Calculated properties

| Crystal | Symmetry | Case | Theory | Remark | ²⁹Si Fermi contact term [MHz] | Axial component b of the ²⁹Si hyperfine tensor (A∥ = a + 2b) [MHz] |
|---|---|---|---|---|---|---|
| diamond cubic Si | Fd-3m | C on Si's site next to a vacancy of Si, charge +1, spin 1/2, about C3v symmetry, nucleus: Si with 3 Si at 2.34 to 2.37 Å, 4.34 Å from the atom with the most spin, mean of 3 alike | DD-PBE0 on HSE06 geometries | sensitive to the k-mesh; rough, as it's sensitive to the k-mesh; the isotropic part lacks core polarization | -4.69 | -1.45 |